Calculated properties

Ca4YSe5 (I4/mmm) by r2SCAN meta-GGA => formation energy -2.26 eV per atom
Pt3NiCu4 (Amm2), neutral Pt vacancy (next to 5 Cu, 1 Ni and 6 Pt), 32-atom cell by r2SCAN meta-GGA => mean outward shift of the defect site's first shell of neighbours -0.055 Å, largest shift of a host atom 0.116 Å
tetragonal CaFeSn$_{3}$(100) surface (I4mm), 9.4-Å-thick slab by HSE06 hybrid DFT (remark: doubtful: the cells may differ in a second way, such as a distortion that only some of them made, so their differences needn't come from the stated change) => net magnetic moment 0.49 μB per atom
HgGa$_{2}$Se$_{2}$, (010) film, ~9 Å slab cut parallel to the {11-20} planes of the hexagonal parent structure by TASK => ionization potential 5.24 eV